Simulation summary

When the aqueous cleavage of the P-O bond of [PH(O)2-OCH2CH3]⁻ by acid hydrolysis with H3O⁺ (3 extra explicit H2O, [etchant] = 1 M, direct route, no adduct) is calculated with r2SCAN-D4/SMD//B3LYP-D4 (remark: this method missed its lab check; the change with temperature is unreliable), the lg(k/s⁻¹) per bond from Eyring theory at 80 °C and c(etchant) = 1 mol/L is -3.2 and the lg(k/s⁻¹) per bond from Eyring theory at 160 °C and c(etchant) = 1 mol/L is -2.0.
We ran ωB97M-V/C-PCM//B3LYP-D4 on the Ge–Si oxidation reaction between HO2⁻ and the GeH2(SiH3)–SiH3 molecular cluster model of SiGe in aqueous solution (1 further explicit water, etchant at 1 mol/L, multistep oxidation) (remark: this method missed its lab check; the change with temperature is unreliable; with so few waters the separated reactants lie too high, so the etchant seems too reactive; ωB97M-V's barriers for Ge and SiGe are far above those from measured etch rates) and found that its lg(k/s⁻¹) per bond from Eyring theory at 80 °C and c(etchant) = 1 mol/L is 6.8.
When the reaction of HF with the hafnium silicate model compound HfF3-OSi(OH)3 to break the Hf–O bond under aqueous conditions (3 extra explicit H2O, [etchant] = 1 M, incoming ligand coordinates to the metal first) is calculated with r2SCAN-D4/SMD//B3LYP-D4 (remark: this method missed its lab check; the change with temperature is unreliable; the metal has fewer neighbors than in many solids, so may react far more easily than its film; the metal may hold too few waters; ωB97M-V's barriers on metals are below measured ones; forms with a further bridge, which can be much lower, were left out), the lg(k/s⁻¹) per bond from Eyring theory at 80 °C and c(etchant) = 1 mol/L is 6.7.
When Ge–Si bond cleavage in GeH(OH)2-SiH3 (a cluster model of SiGe) by HF2⁻ in aqueous solution (3 extra explicit H2O, [etchant] = 1 M, direct route, no adduct) is calculated with ωB97M-V/C-PCM//B3LYP-D4 (remark: this method missed its lab check; the change with temperature is unreliable; ωB97M-V's barriers for Ge and SiGe are far above those from measured etch rates), the lg(k/s⁻¹) per bond from Eyring theory at 80 °C and c(etchant) = 1 mol/L is -9.2.
When the aqueous cleavage of the Si-O bond of Si((CH2)3NH2)(OH)2-OSiH3 (a cluster model of a low-k film or a silane's monolayer) by OH⁻ (plus 3 explicit H2O, etchant conc. 1 M, proceeding associatively) is calculated with LC-ωPBE-D3(BJ)/SMD//B3LYP-D4 (remark: this method missed its lab check; the change with temperature is unreliable), the lg(k/s⁻¹) per bond from Eyring theory at 80 °C and c(etchant) = 1 mol/L is 1.5.
When H2O2-mediated oxidation of the SiGe model compound SiH2(GeH3)–H at the Si–H bond in water (1 M etchant, +3 explicit H2O, multi-step oxidation) is calculated with LC-ωPBE-D3(BJ)/SMD//B3LYP-D4 (remark: this method missed its lab check; the change with temperature is unreliable), the lg(k/s⁻¹) per bond from Eyring theory at 80 °C and c(etchant) = 1 mol/L is -12.2.
When the aqueous cleavage of the Si-O bond of Si(OH)3-OSiH3 (a cluster model of SiO2) by H2O2 (keeping its O-O bond) (3 further explicit waters, etchant at 1 mol/L, associative path) is calculated with PBE0-D3(BJ)/SMD//B3LYP-D4 (remark: this method missed its lab check; the change with temperature is unreliable), the lg(k/s⁻¹) per bond from Eyring theory at 80 °C and c(etchant) = 1 mol/L is -2.7.
When the splitting of Si(OH)2F-OSiH3 (model cluster for SiO2) at its Si–O bond by the OH⁻ anion together with the N(CH3)4⁺ cation in aqueous medium (3 extra explicit H2O, [preassociated etchant] = 1 M, associative mechanism) is calculated with r2SCAN-D4/SMD//B3LYP-D4 (remark: this method missed its lab check; the change with temperature is unreliable), the per-bond log10 TST rate (rate in s⁻¹) for 1 M preassociated etchant at T = 80 °C is 5.1.
We ran LC-ωPBE-D3(BJ)/SMD//B3LYP-D4 on the reaction in which H2O2 in water oxidizes the germanium–silicon bond of the SiGe model cluster Ge(SiH3)(OH)2-SiH3 (1 M etchant, +3 explicit H2O, multi-step oxidation) (remark: this method missed its lab check; the change with temperature is unreliable; ωB97M-V's barriers for Ge and SiGe are far above those from measured etch rates) and found that its lg(k/s⁻¹) per bond from Eyring theory at 80 °C and c(etchant) = 1 mol/L is -4.9.
We ran PBE0-D3(BJ)/SMD//B3LYP-D4 on Ge-H bond cleavage in Ge(SiH3)(OH)2-H (SiGe cluster model) by aqueous HF (3 extra explicit H2O, [etchant] = 1 M, direct route, no adduct) (remark: this method missed its lab check; the change with temperature is unreliable; a lower path may exist; ωB97M-V's barriers for Ge and SiGe are far above those from measured etch rates) and found that its lg(k/s⁻¹) per bond from Eyring theory at 80 °C and c(etchant) = 1 mol/L is -4.3.
When the aqueous cleavage of the In-O bond of In(OH)2(H2O)-OSn(OH)3 (a cluster model of an oxide of In, Ga, Zn or Sn, such as IGZO or ITO) by water (3 further explicit waters, in pure water, hydrolysis) is calculated with LC-ωPBE-D3(BJ)/SMD//B3LYP-D4 (remark: this method missed its lab check; the change with temperature is unreliable; the metal has fewer neighbors than in many solids, so may react far more easily than its film; the metal may hold too few waters; ωB97M-V's barriers on metals are below measured ones; forms with a further bridge, which can be much lower, were left out), the base-10 logarithm of the per-bond Eyring rate (s⁻¹) in neat water at 80 °C is 7.3 and the base-10 logarithm of the per-bond Eyring rate (s⁻¹) in neat water at 160 °C is 8.0.
When the aqueous cleavage of the Si-O bond of Si(OH)3-OSi(OH)F2 (a cluster model of SiO2) by HF2⁻ (3 further explicit waters, etchant at 1 mol/L, associative path) is calculated with r2SCAN-D4/SMD//B3LYP-D4 (remark: this method missed its lab check; the change with temperature is unreliable), the lg(k/s⁻¹) per bond from Eyring theory at 80 °C and c(etchant) = 1 mol/L is 7.2.
We ran PBE0-D3(BJ)/SMD//B3LYP-D4 on Ge–H bond cleavage in the germanium cluster model Ge(GeH3)2F-H by HF2⁻ in aqueous solution (plus 3 explicit H2O, etchant conc. 1 M, proceeding associatively) (remark: this method missed its lab check; the change with temperature is unreliable; ωB97M-V's barriers for Ge and SiGe are far above those from measured etch rates) and found that its lg(k/s⁻¹) per bond from Eyring theory at 80 °C and c(etchant) = 1 mol/L is -6.1.
When the aqueous cleavage of the Si-O bond of Si(OH)2-O in the ring Si(OH)2O(Si(OH)2O)2 (a cluster model of strained SiO2) by HF2⁻ (3 further explicit waters, etchant at 1 mol/L, associative path) is calculated with LC-ωPBE-D3(BJ)/SMD//B3LYP-D4 (remark: this method missed its lab check; the change with temperature is unreliable), the lg(k/s⁻¹) per bond from Eyring theory at 80 °C and c(etchant) = 1 mol/L is 5.5.
We ran PBE0-D3(BJ)/SMD//B3LYP-D4 on HF2⁻-induced Si–N bond breaking in water at the SiF-NH vertex of a Si4(NH)6 cage that represents silicon nitride and carries H at its remaining vertices (plus 3 explicit H2O, etchant conc. 1 M, proceeding associatively) (remark: this method missed its lab check; the change with temperature is unreliable; ωB97M-V's Si-N barriers are far below those from measured etch rates) and found that its lg(k/s⁻¹) per bond from Eyring theory at 80 °C and c(etchant) = 1 mol/L is 5.5.
We ran LC-ωPBE-D3(BJ)/SMD//B3LYP-D4 on Al–O bond cleavage in the aluminum silicate cluster model Al(OH)2(H2O)–OSi(OH)3 by aqueous H2O2 with the reagent's O–O bond left intact (3 extra explicit H2O, [etchant] = 1 M, incoming ligand coordinates to the metal first) (remark: this method missed its lab check; the change with temperature is unreliable; the metal has fewer neighbors than in many solids, so may react far more easily than its film; the metal may hold too few waters; ωB97M-V's barriers on metals are below measured ones; forms with a further bridge, which can be much lower, were left out) and found that its lg(k/s⁻¹) per bond from Eyring theory at 80 °C and c(etchant) = 1 mol/L is 2.8.
When the aqueous cleavage of the Si-Sb bond of SiH2(OH)-SbH2 (a cluster model of antimony-doped silicon) by OH⁻ (3 further explicit waters, etchant at 1 mol/L, associative path) is calculated with PBE0-D3(BJ)/SMD//B3LYP-D4 (remark: this method missed its lab check; the change with temperature is unreliable), the lg(k/s⁻¹) per bond from Eyring theory at 80 °C and c(etchant) = 1 mol/L is 4.1.
We ran LC-ωPBE-D3(BJ)/SMD//B3LYP-D4 on Si–C bond hydrolysis of the low-k SiCOH model cluster Si(OH)F2-CH3 in liquid water (+3 explicit H2O, pure H2O, associative) (remark: this method missed its lab check; the change with temperature is unreliable) and found that its base-10 logarithm of the per-bond Eyring rate (s⁻¹) in neat water at 80 °C is -12.5 and its base-10 logarithm of the per-bond Eyring rate (s⁻¹) in neat water at 160 °C is -9.4.
We ran r2SCAN-D4/SMD//B3LYP-D4 on the aqueous-phase reaction of the HF2⁻ anion with the cyclic silicon nitride cluster Si(OH)2NH(SiH2NH) that breaks the Si–N bond of Si(OH)2-NH (plus 3 explicit H2O, etchant conc. 1 M, proceeding associatively) (remark: this method missed its lab check; the change with temperature is unreliable; ωB97M-V's Si-N barriers are far below those from measured etch rates) and found that its lg(k/s⁻¹) per bond from Eyring theory at 80 °C and c(etchant) = 1 mol/L is 6.5.
We ran ωB97M-V/C-PCM//B3LYP-D4 on Mo–O bond cleavage in MoO2(OH)-OMoO2OH (a cluster model of MoO3) by NH3 in aqueous solution (3 extra explicit H2O, [etchant] = 1 M, incoming ligand coordinates to the metal first) (remark: this method missed its lab check; the change with temperature is unreliable; the metal has fewer neighbors than in many solids, so may react far more easily than its film; the metal may hold too few waters; ωB97M-V's barriers on metals are below measured ones; forms with a further bridge, which can be much lower, were left out) and found that its lg(k/s⁻¹) per bond from Eyring theory at 80 °C and c(etchant) = 1 mol/L is 3.6.
We ran r2SCAN-D4/SMD//B3LYP-D4 on the aqueous cleavage of the Ga-As bond of Ga(OH)2(H2O)-AsH2 (a cluster model of GaAs) by OH⁻ (1 further explicit water, etchant at 1 mol/L, hydrolysis) (remark: this method missed its lab check; the change with temperature is unreliable; the metal has fewer neighbors than in many solids, so may react far more easily than its film; the metal may hold too few waters; with so few waters the separated reactants lie too high, so the etchant seems too reactive; ωB97M-V's barriers on metals are below measured ones) and found that its lg(k/s⁻¹) per bond from Eyring theory at 80 °C and c(etchant) = 1 mol/L is -0.6.
When the aqueous reaction of water with Si(OH)3-NHSiH3 (a model cluster for silicon nitride) that breaks the Si–N bond with the help of H2PO4⁻ (plus 3 explicit H2O, etchant conc. 1 M, proceeding associatively) is calculated with PBE0-D3(BJ)/SMD//B3LYP-D4 (remark: this method missed its lab check; the change with temperature is unreliable; ωB97M-V's Si-N barriers are far below those from measured etch rates), the lg(k/s⁻¹) per bond from Eyring theory at 80 °C and c(etchant) = 1 mol/L is 3.4 and the lg(k/s⁻¹) per bond from Eyring theory at 160 °C and c(etchant) = 1 mol/L is 3.2.
We ran r2SCAN-D4/SMD//B3LYP-D4 on the aqueous cleavage of the Ge-F bond of [GeF5-F]²⁻ by water (3 further explicit waters, in pure water, dissociative path) (remark: this method missed its lab check; the change with temperature is unreliable; continuum solvation is poor at so high a charge) and found that its base-10 logarithm of the per-bond Eyring rate (s⁻¹) in neat water at 80 °C is -0.9 and its base-10 logarithm of the per-bond Eyring rate (s⁻¹) in neat water at 160 °C is 0.3.
We ran r2SCAN-D4/SMD//B3LYP-D4 on the aqueous cleavage of the Hf-O bond of Hf(OH)3-OTi(OH)3 (a cluster model of doped or mixed HfO2) by acid hydrolysis with H3O⁺ (1 M etchant, +3 explicit H2O, hydrolytic cleavage) (remark: this method missed its lab check; the change with temperature is unreliable; the metal has fewer neighbors than in many solids, so may react far more easily than its film; the metal may hold too few waters; ωB97M-V's barriers on metals are below measured ones; forms with a further bridge, which can be much lower, were left out) and found that its lg(k/s⁻¹) per bond from Eyring theory at 80 °C and c(etchant) = 1 mol/L is 2.3 and its lg(k/s⁻¹) per bond from Eyring theory at 160 °C and c(etchant) = 1 mol/L is 4.1.